HSE06@PBE run on ordered InGa₀.₅Al₀.₅S₃ (space group Cm) finished: computed band-gap energy = 2.00 eV
PET-OMat-S (machine-learned potential) run on Hf₅Ge₃ (space group P6₃/mcm) finished: formation energy from the elements = -0.66 eV atom⁻¹